SrCaMgSi₂O₇ [P2₁] / r2SCAN shifted to the HSE06 gap / index of refraction along b at a wavelength of 589 nm 1.64 / refractive index for 589 nm light polarised parallel to the c-axis 1.64 / index of refraction for 589 nm light polarized perpendicular to the bc-plane 1.65
LaAgCdF6 [P42nm] / r2SCAN shifted to the HSE06 gap / n⊥c (λ = 589 nm) 1.53 / refractive index for 589 nm light polarised parallel to the c-axis 1.55
CsAu₃S₂ [P3̄m1] / r2SCAN shifted to the HSE06 gap + spin-orbit coupling / n⊥c (λ = 589 nm) 2.82 / refractive index for 589 nm light polarised parallel to the c-axis 2.43
Ca₂Co(BO₃)₂ [C2/m] / r2SCAN+U shifted to the HSE06 gap / principal refractive index at 589 nm (axis inclined 9° to c) 1.76 / index of refraction along b at a wavelength of 589 nm 1.81 / refractive index nearly perpendicular to (100) at a wavelength of 589 nm 1.84